Computed values

According to DFT-HSE06, $\mathrm{I_{Cl}}$ (2-fold site) in tetragonal perovskite SrCsCl$_3$ (1 in 18) has a calculated largest E$_g$ near the Fermi energy of 5.822 eV and a calculated energy separation between the highest filled and lowest empty states of 5.822 eV. According to DFT-HSE06, a (10$\bar{1}$0) slab of hexagonal Al$_3$AuY$_3$Ge$_2$ (P$\bar{6}$2m) (12.1 Å film) has a work function of 2.84 eV. At the DFT-PBEsol level, a (1 1 0) slab of cubic ZnAgYLa (F$\bar{4}$3m) (15.5 Å film) shows a density of states N(E) averaged over approximately E$_F$ ± 0.2 eV of 1.062 states/eV per atom. According to HISS, the (110) surface of FrInO2 (I-42d) (20.2 Å film) (remark: doubtful: the cell may not be fully relaxed) has an ionization energy of 5.84 eV. At the DFT-HSE06 level, $\mathrm{Sn_{Se}}$ (site 1 of 3) in wurtz-stannite Cu$_2$MgSiSe$_4$ (6.25% Sn) shows a calculated largest E$_g$ near the Fermi energy of 0.899 eV and a calculated energy separation between the highest filled and lowest empty states of 0.899 eV. At the r²SCAN+D3(BJ) level, $\mathrm{Bi_{Ti}}$ (next to 3 S and 3 Se) in triclinic Pt$_3$Ti$_2$S$_5$Se$_5$ (P1) (1 in 4) shows a substitution energy of 4.04 eV. At the PBEsol+D3(BJ) level, the (101) surface of K2SCl4Br2 (I4/m) (17.0 Å film) shows an electron affinity of 4.24 eV. According to BEEF-vdW, a (1 0 0) slab of tetragonal ZnHfMg (P4/nmm) (6.4 Å film) has a work function of 3.77 eV.